* In2Ga5P4As3 in Cm: hybrid DFT (HSE06) theoretical widest gap near the Fermi level 1.524 eV, theoretical gap between filled and empty levels 1.524 eV